Simulation summary

According to r2SCAN, Mg1 Pb1 S1 Se1 in #10 (keeping the PbCdSSe lattice) has a ⟨dNN⟩ of 2.901 Å and an avg. NN distance at the Mg site (6 neighbors) of 2.921 Å. At the HSE06 level, tristrontium tungstate (Sr3WO6) in #12 ((010) biaxial strain, ε∥ = +2%, ε⊥ = 0) shows a ⟨dNN⟩ of 2.109 Å, a shortest bond length from W to its first coordination sphere of 1.935 Å and a longest center-to-vertex distance in the W coordination polyhedron of 1.938 Å. At the r2SCAN level, stannic oxide (SnO2) in #87 (under +2.25% shear between [100] and [001]) shows a ⟨dNN⟩ of 2.055 Å, a shortest bond length from Sn to its first coordination sphere of 2.046 Å and a longest center-to-vertex distance in the Sn coordination polyhedron of 2.111 Å. At the PBEsol level, C3 Ga2 Mn5 in #166 (keeping the Ti5Ga2C3 lattice) shows a ⟨dNN⟩ of 2.201 Å and an average Mn-site bond length (first coordination sphere) of 2.052 Å. At the r2SCAN level, ordered W0.25Mo0.75O2 in #71 (keeping the WTi3O8 lattice) shows a ⟨dNN⟩ of 1.928 Å and an avg. NN distance at the Mo site (6 neighbors) of 1.997 Å. According to PBEsol, Co2 Pt1 in #164 ((0001) biaxial strain, ε∥ = +2%, ε⊥ = 0) has a ⟨dNN⟩ of 2.500 Å, a shortest bond length from Co to its first coordination sphere of 2.416 Å and a longest center-to-vertex distance in the Co coordination polyhedron of 2.670 Å. At the r²SCAN+rVV10 level, As1 S2 Sb3 Se1 in #8 (keeping the Tl3AsSeS2 lattice) shows a ⟨dNN⟩ of 2.459 Å and an avg. NN distance at the Sb site (2 neighbors) of 2.654 Å. At the PBEsol level, Au5 Bi2 Co1 Cu4 in #8 (keeping the Ni5CoCu4Bi2 lattice) shows a ⟨dNN⟩ of 2.489 Å and an average Au-site bond length (first coordination sphere) of 2.643 Å. According to PBEsol, Cs1 H1 Pb1 in #11 (keeping the CsSnH lattice) has a ⟨dNN⟩ of 2.224 Å and an average Pb-site bond length (first coordination sphere) of 1.895 Å. At the r2SCAN level, In3 Sb2 Te1 in #194 (keeping the Sc3Sb2Te lattice) shows a ⟨dNN⟩ of 2.923 Å and an avg. NN distance at the In site (6 neighbors) of 2.950 Å. At the PBEsol level, a sheet of PbFI (+1% uniaxial strain in its plane, at right angles to a shortest lattice vector) shows a ⟨dNN⟩ of 2.799 Å, a vertical distance between the top and bottom atoms of 6.096 Å, a shortest bond length from F to its first coordination sphere of 2.529 Å, a longest center-to-vertex distance in the F coordination polyhedron of 2.545 Å and an in-plane transverse strain of -0.238 %. According to r2SCAN, T′-lanthanum cuprate (under +1.8% shear between [001] and [110]) has a ⟨dNN⟩ of 2.208 Å, a shortest bond length from O to its first coordination sphere of 1.996 Å and a longest center-to-vertex distance in the O coordination polyhedron of 2.375 Å. According to r²SCAN+D3(BJ), Br1 C3 F3 N2 S3 in #11 (keeping the C3H3BrN2S3 lattice) has a ⟨dNN⟩ of 1.458 Å and an average F-site bond length (first coordination sphere) of 1.332 Å. According to r2SCAN, YPt3B2 in P6/mmm (on the lattice of YRu3B2) has a ⟨dNN⟩ of 2.326 Å and an avg. NN distance at the Pt site (4 neighbors) of 2.186 Å. According to r2SCAN, Cu3 O5 Sr2 in #65 (+1.6% strain along the [100] axis, no transverse cell relaxation) has a ⟨dNN⟩ of 2.050 Å, a shortest bond length from Cu to its first coordination sphere of 1.884 Å and a longest center-to-vertex distance in the Cu coordination polyhedron of 1.990 Å. At the rVV10 level, Mn1 Se4 Si1 in #12 ((100) biaxial strain, ε∥ = +1%, ε⊥ = 0) shows a ⟨dNN⟩ of 2.509 Å, a shortest bond length from Se to its first coordination sphere of 2.508 Å and a longest center-to-vertex distance in the Se coordination polyhedron of 2.522 Å. At the HSE06 level, F8 Tl1 V1 in #38 (+2% strain along the [001] axis, no transverse cell relaxation) shows a ⟨dNN⟩ of 1.903 Å, a shortest bond length from V to its first coordination sphere of 1.701 Å and a longest center-to-vertex distance in the V coordination polyhedron of 1.959 Å. At the HSE06 level, As5 B6 Sb1 in #8 ((001) biaxial strain, ε∥ = +2%, ε⊥ = 0) shows a ⟨dNN⟩ of 2.099 Å, a shortest bond length from As to its first coordination sphere of 2.048 Å and a longest center-to-vertex distance in the As coordination polyhedron of 2.158 Å. At the r2SCAN level, C1 Hf2 N3 Zr2 in #156 ((0001) biaxial strain, ε∥ = +3%, ε⊥ = 0) shows a ⟨dNN⟩ of 2.313 Å, a shortest bond length from Zr to its first coordination sphere of 2.314 Å and a longest center-to-vertex distance in the Zr coordination polyhedron of 2.395 Å. According to PBEsol, Fe2Ir3 in C2/m (spins up-up-down) has a ⟨dNN⟩ of 2.569 Å. At the r2SCAN level, ordered HgS0.6Se0.2Te0.2 in #160 (keeping the Pb5S3SeTe lattice) shows a ⟨dNN⟩ of 2.563 Å and an avg. NN distance at the Hg site (6 neighbors) of 3.182 Å. According to PBEsol, Ag2 Fe1 Sc6 in #38 ((010) biaxial strain, ε∥ = +1.6%, ε⊥ = 0) has a ⟨dNN⟩ of 2.737 Å, a shortest bond length from Fe to its first coordination sphere of 2.540 Å and a longest center-to-vertex distance in the Fe coordination polyhedron of 2.829 Å. According to PBEsol, Co9 Cu1 Ti1 W1 in #160 (+1.5% strain along the [1-100] axis, no transverse cell relaxation) has a ⟨dNN⟩ of 2.467 Å, a shortest bond length from W to its first coordination sphere of 2.456 Å and a longest center-to-vertex distance in the W coordination polyhedron of 2.558 Å. At the PBEsol level, Cd4 Fe5 Mn1 in #123 (keeping the MnFe5Ga4 lattice) shows a ⟨dNN⟩ of 2.425 Å and an average Cd-site bond length (first coordination sphere) of 2.590 Å.